Calculated properties

crystal, symmetry, system, theory, remark, result, lab value
c-boron nitride (110), -, 6.4 Å film, SevenNet-0 (machine-learned potential), -, surface energy σ 2.54 J m⁻², -
HfVTi2Si8, Cm, -, DFT (PBEsol), -, N(E) within ~0.4 eV of E_F 0.389 states/eV per atom; enthalpy of mixing ΔH_mix from the C2/m end members HfTiSi4 and VTiSi4 9.425 meV per atom, -
NiCu (100), C2/m, 4.0 Å film, DFT (PBEsol), -, work function 5.12 eV, -
η-Hf3N2 (11-20), -, 9.6 Å film, rev-vdW-DF2, doubtful: it includes the strain energy of another functional's geometry, surface energy σ 2.81 J m⁻², -
lithium metagermanate, Cmc21, "N(O) center (4-fold site), 1 in 18", DFT (PBE), -, net spin magnetisation per cell 1 μ_B; largest local magnetic moment (spin contribution) 0.552 μ_B, -
ε-gallium telluride, -, "nanosheet, 2 layers", PET-OMat-S+D3(BJ) (machine-learned potential), -, cleavage energy E_cl 0.31 J m⁻², -
LaPd2Sb2, P4/nmm, -, DFT (PBEsol), -, atomic volume 22.3 Å³ per atom, -
ordered TiTe0.25S0.75, P-6m2, -, DFT (PBE), -, N(E) within ~0.4 eV of E_F 0.710 states/eV per atom, -
SnGeSe2, Pmc21, "sheet, 2 layers", DFT-LDA, doubtful, ionization energy 5.01 eV, -
hexagonal rubidium antimonide (0001), -, 5.6 Å film, HSE06@PBE, -, ionization energy 2.40 eV, "Rb3Sb (P63/mmc): ionisation energy 2.2 eV (film, effective photoemission threshold of photocathode)"
ordered Ga0.5Al0.5N (010), Pmc21, 5.5 Å film, DFT (PBE), -, surface energy σ 1.50 J m⁻², -
MgZrN2 (11-20), R-3m, 6.4 Å film, r2SCAN+rVV10, -, electron affinity χ 2.17 eV, -